{"compound": "H-covered Si(001)-2×1 with rebonded SB steps", "system": "reaction H* + H* → H2(g) (recombinative desorption) at two neighbouring rebonded atoms at a step's foot (Si-H and Si-H), 4.73 nm² cell", "method": "rev-vdW-DF2//r2SCAN+rVV10", "remark": "r2SCAN+rVV10 missed its lab check on barriers", "activation barrier [eV]": 2.10, "reverse barrier (from the adsorbed products) [eV]": -0.10, "overall barrier (largest rise from any state to a later one, desorption included) [eV]": 2.26}
{"compound": "α-cristobalite SiO2(101) with 4.9 single Si-OH groups per nm²", "system": "reaction O-MoOCl3* + H2S → O-MoOCl2(SH)* + HCl (co-reactant's ligand exchange; following O-H* + MoOCl4 → O-MoOCl3* + HCl; the grafted Mo is bonded to one O of the surface), 1.63 nm² cell", "method": "r2SCAN+rVV10", "remark": "this method missed its lab check on barriers", "activation barrier (from the adsorbed state) [eV]": 0.54, "transition-state energy (relative to the separated reactants) [eV]": 0.06, "reverse barrier (from the adsorbed products) [eV]": 0.09, "overall barrier (largest rise from any state to a later one, desorption included) [eV]": 0.74}
{"compound": "H-passivated Si(001)-2×1, except at the reaction site, with a single subsurface Ge atom just below that site", "system": "reaction SiH2Cl2(g) → SiH2Cl* + Cl* (dissociative adsorption) at the two atoms of one dimer (bare Si and bare Si), 2.36 nm² cell", "method": "rev-vdW-DF2//r2SCAN+rVV10", "remark": "r2SCAN+rVV10 missed its lab check on barriers", "activation barrier (from the adsorbed state) [eV]": 0.09, "transition-state energy (relative to the separated reactants) [eV]": -0.30, "reverse barrier [eV]": 1.93, "overall barrier (largest rise from any state to a later one) [eV]": 0.09}
{"compound": "amorphous Si3N4, surface groups: 4.3 NH2/nm² + 4.3 NH/nm²", "system": "reaction N-H* + MoCl5 → N-MoCl4* + HCl at a full inhibitor layer of dichlorodimethylsilane (bound by SiMe2Cl2 + H* → SiC2H6Cl* + HCl; 2.6 per nm²), 1.16 nm² cell", "method": "rev-vdW-DF2//r2SCAN+rVV10", "remark": "not checked against measurements; from a constrained structure, not a true saddle; its edge-sharing tetrahedra may be unusually reactive; its electronic state is in doubt; one patch of a glass that a learned potential made; the slab has a lower form", "activation barrier (from the adsorbed state) [eV]": 1.00}
{"compound": "α-Al2O3(0001), hydroxylated, 15.3 bridging OH groups/nm²", "system": "reaction O-H* + O-AlMe(OiPr)* → (O)2Al(OiPr)* + CH4 (later ligand exchange; following O-H* + AlMe2(OiPr) → O-AlMe(OiPr)* + CH4; the grafted Al is bonded to one O and one OH of the surface), 1.37 nm² cell", "method": "HSE06-D3(BJ)//r2SCAN+rVV10", "remark": "r2SCAN+rVV10 missed its lab check on barriers", "activation barrier [eV]": 1.05, "reverse barrier (from the adsorbed products) [eV]": 1.76}
{"compound": "F-covered monoclinic HfO2(-111), 18.3 F atoms/nm²", "system": "ligand transfer F* + SiCl2(CH3)2 → Cl* + SiFCl(CH3)2, which hands Cl to a top Hf atom (originally bonded to 5 F and 3 O), 1.31 nm² cell", "method": "rev-vdW-DF2//r2SCAN+rVV10", "remark": "r2SCAN+rVV10 missed its lab check on barriers; a lower path may exist; the starting site has a lower form; the surface is metastable, as it has a lower form", "activation barrier (from the adsorbed state) [eV]": 1.37, "transition-state energy (relative to the separated reactants) [eV]": 0.93, "reverse barrier (from an intermediate) [eV]": 0.59}